Computed values

r2SCAN predicts that SnAuLa (P6$_{3}$mc) ((0001) biaxial strain, ε = +1%) has a computed band gap of 0.00 eV.
HSE06 predicts that Lu$_{2}$C$_{3}$N$_{6}$ (R$\bar{3}$c) has a computed smallest direct gap of 5.520 eV.
mBJ predicts that ZnHgSe$_{2}$ (Pmc2$_{1}$) has an electron effective mass of 0.12 m_e.
LDA predicts that In$_{2}$Al$_{2}$AsSb$_{3}$ (C2) has a volume of 29.2 Å³/atom.
PBEsol predicts that PdTa (P4/nmm) (under uniaxial strain of -0.8% in the [100] direction) has a volume of 16.1 Å³/atom.
MS0 predicts that Ag$_{2}$MgSr$_{3}$ (P4/mmm) has a density of states within about 0.2 eV of the Fermi level of 0.886 states/eV per atom.
WC gives Sr$_{4}$As (Pm$\bar{3}$m) (lattice parameters set to Ba$_{4}$As values) a computed band gap of 0.00 eV.
r2SCAN predicts that InTaS$_{2}$ (P$\bar{6}$m2) (uniaxially strained by +2.4% along [0001], zero transverse strain) (remark: doubtful) has an energy relative to the unstrained cell of 4.830 meV/atom.
PBEsol predicts that HfBa$_{2}$S$_{4}$ (I4/mmm) has a formation energy of -1.99 eV/atom.
PET-MAD-S 1.6 (machine-learned potential) gives InAu$_{2}$Y$_{2}$ (Cmmm) a shear modulus (Hill average) of 37.07 GPa, a Young's modulus (Hill average) of 95.82 GPa, a Poisson's ratio (Hill average) of 0.292, a longitudinal speed of sound in a polycrystal of 3.621 km/s, a transverse speed of sound in a polycrystal of 1.961 km/s and an elastic Debye temperature of 227.0 K.
PET-OMAD-S (machine-learned potential) gives InScTe$_{2}$ (R$\bar{3}$m) (remark: without LO-TO splitting) a highest zone-center phonon of 248 cm-1.
HSE06 gives Al$_{4}$CuIr$_{3}$ (P4/mmm) a computed band gap of 0.00 eV.